DFT results

Task: estimate the ωB97M(2)//PBE0-D3(BJ) result for the gas-phase reaction cyclo[C(CH2CH3)CH2CH2CH2CH] → cyclo[C(CH2)CH2CH2CH2CH] + CH3.
Answer: Δ_rH(298 K) 321.0 kJ mol⁻¹

Task: estimate the rev-vdW-DF2 result for Ti(N(CH3)2)Cl adsorbed on Al-terminated γ-TiAl(110).
Answer: shortest bond from adsorbate Ti to surface Ti 2.61 Å, shortest Ti-Al distance (adsorbate Ti, surface Al) 2.77 Å, shortest N-Al distance (adsorbate N, surface Al) 2.00 Å, shortest Cl-Al distance (adsorbate Cl, surface Al) 2.59 Å, titanium–nitrogen bond length in the adsorbate 2.09 Å and carbon–nitrogen bond length in the adsorbate 1.48 Å